Computed values

AgHg2Te2I (Cmc21)
functional: r2SCAN with spin-orbit coupling
valence-band-edge spin splitting calculated with r²SCAN: 4 meV
r2SCAN Rashba coefficient αR at the valence band maximum: 0.28 eV Å
r2SCAN share of the spin texture along one axis near the VBM: 67 %
overall weight of one spin axis in the VB-edge spin texture with the r2SCAN meta-GGA: 59 %
CB-edge spin splitting Δc from r2SCAN: 3 meV

Li3BaCd2 intermetallic (P6/mmm), wavelength: 555, thickness: 10
functional: DFT-PBEsol
redness (a*): 3
b* value: -2
chroma: 3
fraction of incident solar radiation absorbed by a flat surface: 26 %
visible light transmittance of a film 10 nm thick: 43 %
spectral width of the hyperbolic region: 0.00 eV

TiNbH4 (P4/mmm)
functional: DFT-r2SCAN
formation energy per atom: -0.4 eV per atom

strontium bismuth tantalum oxide Sr2BiTaO6 (Cmc21)
functional: DFT-r2SCAN
crystal density: 6.34 g/cc
E_compound − E_competing phases: 61 meV atom⁻¹
cohesive energy Ec: 5.83 eV per atom

Rb2NbO2(AsO4) (C2221)
functional: DFT-r2SCAN
crystal density: 4.07 g/cc
cohesive energy Ec: 5.00 eV per atom

rubidium calcium iodide RbCaI3 (Cmcm)
functional: DFT-r2SCAN
crystal density: 3.96 g/cc
E_compound − E_competing phases: -8 meV atom⁻¹
cohesive energy Ec: 3.14 eV per atom

thorium magnesium carbide Th3Mg2C (P4132)
functional: DFT-PBEsol
net magnetization: 0.0 μB per atom

KCuZrSe3 (Cmcm)
functional: an independent-particle absorption spectrum (r2SCAN+rVV10, shifted to HSE06's gap)
589 nm birefringence: 1.064
real refractive index (589 nm): 3.47
theoretical absorption onset offset E_onset − Eg: 0.06 eV